Simulation summary

* NiSi (Pnma), bound P–vacancy pair, with the vacancy on the Si site,, P next to 6 Ni and 2 Si: r²SCAN (remark: not checked against measurements) ZPE-uncorrected E_bind(P_i–vacancy) with attraction taken as positive 4.30 eV, binding energy Eb between the vacancy and the P interstitial (zero-point vibrations included, positive if binding is favourable) 4.30 eV